Calculated properties

Crystal & Case & Method & Remark & Result \\
\hline
hydroxyl-covered m-HfO$_2$($\bar{1}$11) with terminal OH at 2.3/nm², bridging OH at 2.3/nm² and H$_2$O at 2.3/nm² & C atom (bonded to 3 H and C) of intact adsorbed EtSH, 0.76 nm⁻² coverage & r²SCAN+rVV10 & - & internuclear distance of the carbon-hydrogen bond 1.09 Å; C–C bond length 1.51 Å; z − z(top heavy atom of the adsorbate-free surface) 1.5 Å \\
α-cristobalite SiO$_2$(101) surface with 4.9 single silanol groups per nm² & C atom (in C5H12CuNO; bonded to 3 H and C) of the adsorbed product of the step O-H* + Cu(dmap)2 → O-Cu(dmap)* + Hdmap (dmap = 1-dimethylamino-2-propoxo), 0.61 nm⁻² coverage & r²SCAN+rVV10 & the product may have lower forms & internuclear distance of the carbon-hydrogen bond 1.09 Å; C–C bond length 1.52 Å; z − z(top heavy atom of the adsorbate-free surface) 2.8 Å \\
uncovered (111) face of aluminum & C atom (in CH3; bonded to 3 H, and to Al of the surface) of the adsorbed product of the step AlMe3 → AlMe2* + Me*, 0.91 nm⁻² coverage & r²SCAN+rVV10 & the product may have lower forms & internuclear distance of the carbon-hydrogen bond 1.09 Å; bond length between adsorbate C and surface Al 2.01 Å; z − z(top heavy atom of the adsorbate-free surface) 2.6 Å \\
wurtzite ZnO(10$\bar{1}$0) fluorinated to 11.9 F/nm² & C atom (bonded to 3 H and Si; one of 2 alike) of intact adsorbed SiMe2(NMe2)2, 0.75 nm⁻² coverage & r²SCAN+rVV10 & the surface is metastable, as it has a lower form; a bond of the surface opens & internuclear distance of the carbon-hydrogen bond 1.09 Å; internuclear distance of the carbon-silicon bond 1.85 Å; z − z(top heavy atom of the adsorbate-free surface) 3.2 Å \\
bare NiSi (010) substrate (Pnma axes, b < a, c) & C atom (bonded to 2 H and 2 C; one of 2 alike) of intact adsorbed BuSH, 0.89 nm⁻² coverage & r²SCAN+rVV10 & the thin slab distorts; the surface is metastable, as it has a lower form; at best metastable, as a reacted form is lower & internuclear distance of the carbon-hydrogen bond 1.10 Å; shortest C–C bond 1.52 Å; maximum bond distance r$_{max}$(C–C) 1.53 Å; z − z(top heavy atom of the adsorbate-free surface) 3.6 Å \\
bare Cu(111) & C atom (bonded to H, N and 2 C; one of 2 alike) of intact adsorbed (di-sec-butylamino)silane, coverage 1.14 per nm² & r²SCAN+rVV10 & - & internuclear distance of the carbon-hydrogen bond 1.10 Å; internuclear distance of the carbon-nitrogen bond 1.48 Å; C–C bond length 1.53 Å; z − z(top heavy atom of the adsorbate-free surface) 3.2 Å \\
bare Ir(111) & C atom (bonded to 3 H and C) of intact adsorbed (1,5-cyclooctadiene)(ethylcyclopentadienyl)iridium, coverage 0.63 per nm² & r²SCAN+rVV10 & partly dissociated, with a bond stretched by over 18% & internuclear distance of the carbon-hydrogen bond 1.09 Å; C–C bond length 1.52 Å; z − z(top heavy atom of the adsorbate-free surface) 4.6 Å \\
bare InP(110) surface & C atom (bonded to H, N and C; one of 2 alike) of intact adsorbed pyridine, 0.68 nm⁻² coverage & r²SCAN+rVV10 & - & internuclear distance of the carbon-hydrogen bond 1.08 Å; internuclear distance of the carbon-nitrogen bond 1.34 Å; C–C bond length 1.38 Å; z − z(top heavy atom of the adsorbate-free surface) 2.0 Å \\
bare θ-TaN(0001), ending in Ta & C atom (in C4H12NSi; bonded to 3 H and N; C-N 1.46 Å) of reacted SiMe2(NMe2)2 (split into C4H12NSi (on Ta) and C2H6N (on Ta)), 1.12 nm⁻² coverage & r²SCAN+rVV10 & the surface is metastable, as it has a lower form; other products may be lower & internuclear distance of the carbon-hydrogen bond 1.10 Å; z − z(top heavy atom of the adsorbate-free surface) 2.9 Å \\
uncovered (0001) face of ruthenium & C atom (bonded to H and 2 C, and to Ru of the surface; C-C 1.44 to 1.48 Å, C-surface Ru 2.17 Å; one of 2 alike) of intact adsorbed Mo(C6H6)2, 0.99 nm⁻² coverage & r²SCAN+rVV10 & partly dissociated, with a bond stretched by over 18%; at best metastable, as a reacted form is lower & internuclear distance of the carbon-hydrogen bond 1.09 Å; z − z(top heavy atom of the adsorbate-free surface) 2.2 Å \\
uncovered (110) face of tantalum & C atom (in C2H6N; bonded to 3 H and N; one of 2 alike) of the adsorbed product of the step Hf(NMe2)4 → Hf(NMe2)3* + NMe2*, 0.81 nm⁻² coverage & r²SCAN+rVV10 & the product may have lower forms & internuclear distance of the carbon-hydrogen bond 1.10 Å; internuclear distance of the carbon-nitrogen bond 1.48 Å; z − z(top heavy atom of the adsorbate-free surface) 2.8 Å \\
c-BN & H interstitial complexed with C replacing B, defect charge 0, point group C3v & PBEsol at r²SCAN's lattice & - & C–H bond length at the defect 1.104 Å \\
bare RuAl(110) & C atom (bonded to H and 2 C, and to Ru of the surface) of intact adsorbed (2,4-dimethylpentadienyl)(ethylcyclopentadienyl)ruthenium, coverage 1.00 per nm² & r²SCAN+rVV10 & partly dissociated, with a bond stretched by over 18% & internuclear distance of the carbon-hydrogen bond 1.10 Å; shortest C–C bond 1.43 Å; maximum bond distance r$_{max}$(C–C) 1.50 Å; bond length between adsorbate C and surface Ru 2.22 Å; z − z(top heavy atom of the adsorbate-free surface) 2.3 Å \\
pristine monoclinic ZrO$_2$($\bar{1}$11) & C atom (in C3H9OSi; bonded to 3 H and Si; one of 3 alike) of reacted SiMe3(OH) (split into C3H9OSi (on Zr) and H (on O)), 0.75 nm⁻² coverage & r²SCAN+rVV10 & other products may be lower & internuclear distance of the carbon-hydrogen bond 1.09 Å; internuclear distance of the carbon-silicon bond 1.87 Å; z − z(top heavy atom of the adsorbate-free surface) 3.4 Å \\
OH-terminated β-Ga$_2$O$_3$(010) with 5.8 terminal and 5.8 bridging hydroxyls per nm² & C atom (in C2H6GaO; bonded to 2 H, C and Ga) of the adsorbed product of the step O-GaEt2* + H2O → O-GaEt(OH)* + C2H6 (earlier: GaEt3 binds at O-H and loses Et as C2H6), 0.73 nm⁻² coverage & r²SCAN+rVV10 & the product may have lower forms & internuclear distance of the carbon-hydrogen bond 1.09 Å; C–C bond length 1.53 Å; internuclear distance of the carbon-gallium bond 1.95 Å; z − z(top heavy atom of the adsorbate-free surface) 1.6 Å \\
Si$_{0.5}$Ge$_{0.5}$(100)-p(2×2) (clean, asymmetric-dimer model) & C atom (bonded to H, 2 C and O) of intact adsorbed iPrOH, 0.82 nm⁻² coverage & r²SCAN+rVV10 & one random arrangement of the alloy & internuclear distance of the carbon-hydrogen bond 1.09 Å; shortest C–C bond 1.50 Å; maximum bond distance r$_{max}$(C–C) 1.51 Å; internuclear distance of the carbon-oxygen bond 1.51 Å; z − z(top heavy atom of the adsorbate-free surface) 1.3 Å \\
uncovered (110) face of tungsten & C atom (bonded to 3 H and C; one of 4 alike) of intact adsorbed Si(OEt)4, 0.88 nm⁻² coverage & r²SCAN+rVV10 & partly dissociated, with a bond stretched by over 18%; at best metastable, as a reacted form is lower & internuclear distance of the carbon-hydrogen bond 1.09 Å; C–C bond length 1.51 Å; z − z(top heavy atom of the adsorbate-free surface) 3.6 Å \\
bare (10$\bar{1}$0) β-Si$_3$N$_4$ & C atom (in C5H7O2; bonded to H and 2 C) of reacted acetylacetone (enol) (split into C5H7O2 (on Si) and H (on N)), 0.76 nm⁻² coverage & r²SCAN+rVV10 & other products may be lower & internuclear distance of the carbon-hydrogen bond 1.08 Å; shortest C–C bond 1.39 Å; maximum bond distance r$_{max}$(C–C) 1.40 Å; z − z(top heavy atom of the adsorbate-free surface) 3.1 Å \\
amorphous Al$_2$O$_3$ with a surface OH density of 7.2 nm⁻² & C atom (bonded to 3 H and C; one of 4 alike) of intact adsorbed Hf(OEt)4, 0.45 nm⁻² coverage & r²SCAN+rVV10 & one small patch, and a learned potential made the glass; the surface is metastable, as it has a lower form; a bond of the surface opens & internuclear distance of the carbon-hydrogen bond 1.09 Å; C–C bond length 1.52 Å; z − z(top heavy atom of the adsorbate-free surface) 4.1 Å \\